Computed values

Crystal & Case & Theory & Remark & Dopant or impurity segregation energy, bulk Cu substitutional site as zero (negative if trapped) [eV] \\
\hline
Pd at the Σ27 (115)[1-10] symmetric tilt grain boundary in fcc Cu & substituting on the most compressed Cu site, one solute atom per 1.00 nm² & DFT (r2SCAN) & this method missed its lab check & 0.16 \\